Q: What does DFT-r2SCAN give for Zn substituting for Ni at the Σ3 (111)[1-10] symmetric tilt grain boundary in CsCl-type NiAl (solute concentration per unit boundary area: 3.52 nm⁻²)?
A: The shortest zinc-nickel distance is 2.32 Å, the shortest zinc-aluminum distance is 2.53 Å, the Zn solute Bader net charge is -1.00 e and the expansion normal to the boundary relative to the clean boundary is 0.12 Å.